{"compound": "Au1 Eu2 Pt1", "space_group": "Fm-3m", "method": "PBE", "average vF [10⁵ m/s]": 2.513, "max. atomic spin moment ms [Bohr magnetons]": 6.704}
{"compound": "Ac (actinium)", "space_group": "Fm-3m", "method": "PBEsol", "remark": "doubtful", "average vF [10⁵ m/s]": 4.036}
{"compound": "NiSe (nickel selenide)", "space_group": "P42/mmc", "system": "+3% strain applied along the [001] axis", "method": "LDA+SOC", "average vF [10⁵ m/s]": 1.989}
{"compound": "ZrN (zirconium nitride)", "space_group": "P63/mmc", "system": "ε_biax = -1.5% in the (0001) plane, all other strains zero", "method": "PBE", "remark": "doubtful", "average vF [10⁵ m/s]": 4.715}